cubic Al$_{3}$Au (space group Pm-3m) by DFT-PBE → a-axis length 4.051 Å, crystallographic density D$_{x}$ 6.941 g/cm³, mean NN distance 2.865 Å, mean separation ⟨d⟩ between gold and its 12 closest neighbors 2.865 Å
InSbTe3 (space group R3m) by PBE+D3(BJ) → a-axis length 4.277 Å, lattice constant c 29.16 Å, crystallographic density D$_{x}$ 6.680 g/cm³, mean NN distance 2.985 Å, average interlayer distance d 9.721 Å
rhombohedral Hf$_{2}$CN (space group R-3m), point defect Sn$_\text{Hf}$, 12.5% Sn-doped by DFT-PBEsol → a-axis length 3.233 Å, lattice constant c 15.84 Å, average distance from the dopant site to its 6 nearest neighbors 2.313 Å, ΔV/V (per-atom volumes) 1.330 %
trigonal CdZn$_{2}$Se$_{3}$ (space group P3m1) by DFT-r2SCAN → a-axis length 4.097 Å, lattice constant c 20.39 Å
TaNbP2 (space group Cm), Ge substituting for P (site 1 of 6), 8.33% Ge by DFT-PBEsol → a-axis length 15.09 Å, b lattice parameter 3.317 Å, lattice constant c 10.03 Å, average distance from the dopant site to its 6 nearest neighbors 2.579 Å, ΔV/V (per-atom volumes) 0.885 %
molybdenum disulphide, sheet by DFT-PBE → a-axis length 3.183 Å, out-of-plane distance between the outermost atoms 3.126 Å
orthorhombic W$_{3}$MoSe$_{8}$ (space group Pmm2) by PBE+D3(BJ) → a-axis length 3.280 Å, b lattice parameter 12.77 Å, lattice constant c 5.683 Å
orthorhombic HfTaNb$_{2}$N$_{4}$ (space group Pmm2) by DFT (LDA) → a-axis length 2.967 Å, b lattice parameter 5.453 Å, lattice constant c 5.143 Å
rhombohedral BFO, point defect Mn$_\text{Fe}$, 1/6 substitution by DFT-PBE → a-axis length 5.606 Å, lattice constant c 13.99 Å, average distance from the dopant site to its 6 nearest neighbors 2.005 Å, ΔV/V (per-atom volumes) -0.258 %
monoclinic TaNb$_{3}$N$_{4}$ (space group C2) by DFT-PBEsol → a-axis length 6.426 Å, b lattice parameter 5.076 Å, lattice constant c 5.862 Å
trigonal NbVN$_{2}$ (space group P3m1) by DFT-PBEsol → a-axis length 3.069 Å, lattice constant c 5.690 Å, crystallographic density D$_{x}$ 6.147 g/cm³, mean NN distance 1.892 Å, closest atom–atom distance 1.822 Å
Ru3Ir (space group P-3m1), Fe substituting for Ir, 25% Fe by DFT-r2SCAN → a-axis length 2.710 Å, lattice constant c 17.14 Å, average distance from the dopant site to its 12 nearest neighbors 2.678 Å, ΔV/V (per-atom volumes) -0.790 %
Hg2ZnTe3 (space group Imm2) by DFT-PBE → a-axis length 4.589 Å, b lattice parameter 13.76 Å, lattice constant c 6.505 Å, crystallographic density D$_{x}$ 6.866 g/cm³, mean NN distance 2.748 Å, closest atom–atom distance 2.677 Å
Al4AsSb3 (space group Pmm2) by DFT-r2SCAN → a-axis length 4.282 Å, b lattice parameter 8.578 Å, lattice constant c 6.046 Å, crystallographic density D$_{x}$ 4.099 g/cm³, mean NN distance 2.576 Å, mean separation ⟨d⟩ between arsenic and its 4 closest neighbors 2.508 Å
zincblende zinc sulphide (space group F-43m), point defect P$_\text{S}$, 12.5% P-doped by DFT-PBE → a-axis length 5.444 Å, average distance from the dopant site to its 4 nearest neighbors 2.327 Å, ΔV/V (per-atom volumes) 0.225 %
body-centered cubic molybdenum, point defect Mn$_\text{Mo}$, 1/32 substitution by DFT-PBE → a-axis length 3.157 Å, average distance from the dopant site to its 8 nearest neighbors 2.736 Å, ΔV/V (per-atom volumes) -0.591 %
rhombohedral HfNbC$_{2}$ (space group R-3m) by DFT-PBEsol → a-axis length 3.195 Å, lattice constant c 15.71 Å, crystallographic density D$_{x}$ 10.59 g/cm³, mean NN distance 2.249 Å, closest atom–atom distance 2.236 Å
monoclinic LiMoN$_{2}$ (space group Cm), point defect Ru$_\text{Mo}$, 25% Ru-doped, at a (10-10) biaxial strain of +2% (ordered structure's axes) by DFT-PBE → a-axis length 4.918 Å, b lattice parameter 2.960 Å, lattice constant c 5.696 Å, average distance from the dopant site to its 6 nearest neighbors 2.094 Å, ΔV/V (per-atom volumes) -1.425 %
ZnGeCS (space group I212121) by DFT-PBEsol → a-axis length 4.871 Å, b lattice parameter 4.983 Å, lattice constant c 10.15 Å
monoclinic InBN$_{2}$ (space group Cm) by DFT-PBEsol → a-axis length 6.513 Å, b lattice parameter 2.791 Å, lattice constant c 5.331 Å, crystallographic density D$_{x}$ 5.506 g/cm³, mean NN distance 1.646 Å, mean separation ⟨d⟩ between indium and its 4 closest neighbors 2.116 Å
Hg$_{6}$Si$_{2}$O$_{7}$, sheet by DFT-PBE → a-axis length 5.698 Å, b lattice parameter 9.814 Å, out-of-plane distance between the outermost atoms 4.407 Å
Zr5Al2C3 (space group R-3m) by DFT-PBEsol → a-axis length 3.303 Å, lattice constant c 51.44 Å
HfGa (space group P-6m2) by DFT-PBE → a-axis length 3.127 Å, lattice constant c 4.620 Å, crystallographic density D$_{x}$ 10.53 g/cm³, mean NN distance 2.932 Å, closest atom–atom distance 2.932 Å
zinc-blende InAs (space group F-43m), Al substituting for In, 1 in 16 by DFT-PBEsol → a-axis length 6.061 Å, average distance from the dopant site to its 4 nearest neighbors 2.484 Å, ΔV/V (per-atom volumes) -1.325 %